Simulation summary

Na₂GeBr₂Cl₂ [Cmmm] by r²SCAN → average volume per atom 26.8 Å^3/atom
Hf₂GaO [R3m] by GGA-PBEsol (remark: without LO-TO splitting) → highest-frequency Γ mode without LO–TO splitting 458 cm^-1
MoNi₃ [Pm3̄n] by BLYP (remark: doubtful: it includes the strain energy of another functional's geometry) → relative energy E_rel (reference: I4/mmm structure) 6.82 meV per atom
Ag₃Cu [I4/mmm] by EAM (force field) → single-crystal elastic constant C44 54.58 GPa, Voigt-Reuss-Hill Poisson ratio ν_VRH 0.362
vanadium disulfide [R3̄m], (0001) plane strained biaxially by -0.8% by HSE06+D3(BJ) → lowest zone-center optical phonon frequency (negative if imaginary) 227.1 cm^-1
Cu₂SiS₃ [Imm2] by PBEsol+D3 → G_H 36.76 GPa, Hill-averaged Young's modulus 98.26 GPa, Voigt-Reuss-Hill Poisson ratio ν_VRH 0.336, polycrystalline P-wave velocity 6.018 km s⁻¹, v_t (polycrystal) 2.989 km s⁻¹
RbK₂Cu₃P₂ [R3̄m] by r²SCAN → enthalpy of formation -0.42 eV/atom
InSn [P4/mmm], pressurized to 2 GPa by HSE (remark: without LO-TO splitting) → highest-frequency Γ mode without LO–TO splitting 91 cm^-1
In₅Al₃N₈ [Cm] by GGA-PBEsol → theoretical band-gap energy 0.49 eV
cubic antiperovskite Ca₃AuN by SOGGA → enthalpy of formation -0.72 eV/atom
TaNbW2C3 [R3m] by PET-MAD-S 1.6 (machine-learned potential) → single-crystal elastic constant C44 99.56 GPa, Voigt-Reuss-Hill Poisson ratio ν_VRH 0.318, polycrystalline P-wave velocity 5.640 km s⁻¹, v_t (polycrystal) 2.917 km s⁻¹, Debye temperature from elastic constants 427.1 K
MgCdHg₂S₄ [I4̄2m] by WC (remark: doubtful: it includes the strain energy of another functional's geometry) → enthalpy of formation -0.61 eV/atom
stannite-type silver zinc tin sulfide by HSE → average volume per atom 23.2 Å^3/atom
MgNb₂Ni₃ [P4/mmm], (001) plane strained biaxially by +0.8% by GGA-PBEsol (remark: without LO-TO splitting) → highest-frequency Γ mode without LO–TO splitting 288 cm^-1
ZnCd2HgS3Se [Pm] by Stillinger-Weber (force field) → average volume per atom 24.3 Å^3/atom
Ca2ScWS3O3 [P1] by PET-OMAD-S (machine-learned potential) → lowest zone-center optical phonon frequency (negative if imaginary) 89.19 cm^-1